Formula & Symmetry & Case & Theory & Remark & Single stable charge state of the dopant [e] \\
\hline
cubic ordered Ga₀.₈₇₅Al₀.₁₂₅As & F4̄3m & Sc_Al center, ordered alloy & r2SCAN with HSE06 band edges & - & 0.00 \\
alpha-germanium(II) selenide & - & O_Se center & DD-RSH-CAM & - & 0.00 \\
luzonite Ga₀.₇₅Al₀.₂₅As & P4̄3m & Arᵢ center, ordered alloy & HSE06 & a lower state may be missing; this method missed its lab check & 0.00 \\
tetragonal ordered In₀.₅Al₀.₅P & P4̄m2 & La_Al center & r2SCAN with HSE06 band edges & - & 0.00 \\
rhombohedral diantimony tritelluride & R3̄m & Bi_Sb center & DD-RSH-CAM & this method missed its lab check & 0.00 \\
wurtzite indium mononitride & P6₃mc & Ba_In center & DD-RSH-CAM & a further charge may be stable; this method missed its lab check & 0.00 \\